DFT results

HSE06 ΔSCF on r²SCAN+rVV10 geometries gives a Cl atom (in Cl3Hf; bonded to Hf) of reacted HfCl4 (split into Cl3Hf (on Ga and O) and Cl (on Ga)) on bare β-Ga$_{2}$O$_{3}$ (010) surface (coverage 0.73 per nm²) (remark: its lab check passed, but had no case like this; the surface is metastable, as it has a lower form; other products may be lower) a Cl 2p3/2 core-level binding energy (CLBE, from the surface's pre-adsorption vacuum level, aligned to one measured peak) of 203.72 eV.

optB88-vdW//rev-vdW-DF2 predicts that Si$_{3}$H$_{8}$ on Si-terminated NbSi$_{2}$(10$\bar{1}$2) with 9.1 Cl atoms per nm² preadsorbed (1.53 nm² cell) (remark: the layer has a lower arrangement that the search missed; the search may have missed a lower arrangement of the layer; may include a further rebuilding of the surface; a rough estimate, and no saddle) has an E$_{pen}$ through the adlayer (relative to the gas phase) of 1.01 eV.

HSE06 on r²SCAN geometries predicts that an O atom (bonded to 2 In and 2 Ga; 3.87 Å from the defect) at an O vacancy holding one H (charge -1; as H on metal; the missing O was bonded to 3 In and 1 Ga; nearest metals Ga at 1.5 Å, In at 2.4 Å, In at 2.4 Å, In at 2.5 Å and Ga at 3.6 Å) in amorphous In-Ga-O with In:Ga = 1:1 (remark: such values missed their lab check; a learned potential made the glass; it may ionize in a larger cell; metals trap two of the electrons, and in HSE06 such forms are almost never as stable as charge +1) has a ¹⁷O quadrupole coupling constant (C_Q) of 4.13 MHz.

HSE06 gives O vacancy decorated with 2 H atoms near the amorphous HfO$_{2}$/amorphous Al$_{2}$O$_{3}$ interface (0.1 Å into the amorphous Al2O3 from interface 1) (remark: one site in one model; one charge is only metastable; the passivant doesn't stay bonded at the defect; the defect moves or rebonds away from this site; a nearby site is lower; a lower state of another sort isn't counted; its depth differs with its charge; this method missed its lab check) an E(+4/+3) − E$_{V}$, with E$_{V}$ of amorphous HfO$_{2}$ of 5.97 eV.

HSE06 gives a complex of fluorine in an interstitial position and a gold substitutional (F$_{\mathrm{i}}$–Au$_{\mathrm{Si}}$) in c-Si (in its lowest form at each charge) a relaxation volume in charge state +1 with the Fermi level at the valence band maximum of 15.3 Å^3, a relaxation volume in charge state +1 with the Fermi level at the conduction band minimum of 12.4 Å^3, a biaxial strain coefficient of the defect formation energy ((001) plane, tensile positive), lowest value over all orientations, charge state +1, Fermi energy at the valence-band edge of -133 meV/%, a (dE_f/dε_∥)_max over orientations, (001) biaxial strain, tension positive, q = +1, E$_{F}$ = E$_{VBM}$ of -110 meV/%, a rate of change of the formation energy with uniaxial-stress tensile strain along [110], q = +1, Fermi energy at the valence band edge, lowest value over orientations of -116 meV/% and a max. dE_f/dε over orientations (uniaxial stress ∥ [110], tensile ε > 0, q = +1, E$_{F}$ = E$_{VBM}$) of 14 meV/%.

r²SCAN gives an In atom (bonded to 5 O; 3.80 Å from the defect) at interstitial H (charge -1; as H on metal; nearest metals In at 2.1 Å, In at 2.2 Å, In at 2.4 Å, In at 2.5 Å and In at 3.2 Å) in In$_{2}$O$_{3}$ with an amorphous structure (remark: not checked against measurements; a learned potential made the glass; usually not the lowest form at this charge; includes a lasting rearrangement of the glass; without the cell's charged background, about 0.2 eV higher per unit of positive charge; with the core hole its sign may differ) an initial-state contribution to the In 1s binding energy shift from the average over In atoms in the defect-free film of -0.19 eV and an initial-state In 1s core-level shift (CLS) from the same atom's binding energy in the pristine structure of -0.49 eV.

r²SCAN+rVV10 predicts that titanium in an interstitial position (Ti$_{\mathrm{i}}$) in ordered AlSb$_{0.75}$As$_{0.25}$ in P$\bar{4}$3m (an ordered alloy) has a Bader charge on Ti for defect charge state q = +2 of 1.15 e and a Bader charge on Ti for defect charge state q = +1 of 0.96 e.

RPBE on rescaled rev-vdW-DF2 geometries predicts that a single Ni_N substitutional defect in the first atomic layer of TiN(100) (Ni relaxes off the site) (remark: the same calculation in rev-vdW-DF2 missed its lab check on pure metals) has a substitution energy (Ni taken from ferromagnetic solid Ni, N returned to gaseous NH3 minus 3/2 H2) of 2.03 eV and a segregation energy relative to the equivalent site 4.3 Å below the surface (negative if this site is favored) of -1.87 eV.